Cs2Ni2(SeO4)3 (space group P2_13), temperature: 300 by Boltzmann equation in PET-OMat, on a structure that the potential relaxed and DFT didn't => mean relative phonon linewidth at room temperature (BTE, machine-learning potential) 5.87 %, coherence fraction κ_C/κ_L at room temperature (MLIP, BTE) 49.90 %, four-phonon scattering rate normalized to the total rate for heat-carrying phonons at room temperature (BTE with MLP force constants) 13.8 %, phonon MFP at 50% of cumulative κ_L at room temperature from the Boltzmann transport equation with an MLIP 14.0 nm
Hf14Zr2C9 (space group R-3m) by r2SCAN, from the Fermi surface => average plasma frequency 2.12 eV
Zn3AsI3 (space group Pmm2) by r2SCAN+rVV10, without spin-orbit coupling, averaged at 300 K => mean hole effective mass m_h* 0.44 m_e
Pb4La4Ti7O24 (space group P3) by r2SCANh => average volume per atom 12 Å³/atom
ThVO4Br (space group Cmcm) by r²SCAN => electronic part of the relative permittivity at the r²SCAN level 4.27
ZnAl4ON4 (space group P6_3mc) by r²SCAN => magnetic moment per atom 0.0 μB/atom
KTlSe (space group Pnma) by r2SCAN+rVV10 => average volume per atom 33 Å³/atom
Co3Sn4Ge3 (space group Im-3m) by r²SCAN => ΔH_f 0.2 eV/atom
Sc2GeSiO2 (space group P-4m2), spin-orbit: if heavy by phonons alone in r2SCAN, at 300 K => phonon contribution to the electrical resistivity at room temperature at the r2SCAN level, with any spin-orbit coupling (SOC) correction included 13.11 micro-ohm cm, electronic mean free path ℓ at room temperature from r²SCAN, with any spin–orbit coupling correction included 11.5 nm
CdIn (space group R-3m) by r2SCAN+rVV10 => plasma frequency along the a axis 9.70 eV, ħω_p,b 9.70 eV, Drude plasma frequency for E ∥ c 7.65 eV, largest principal value of the plasma frequency tensor 9.70 eV
Co5CdIn10 (space group Pm), (100) surface by r²SCAN => surface energy per unit area 0.8 J m⁻²
Ba3Ti3O6(BO3)2 (space group P-62m) by r2SCAN+rVV10 => crystal density 5.04 g/cm^3, signed distance to the hull of all other phases (positive above) 22 meV atom⁻¹, cohesive energy per atom 6.69 eV/atom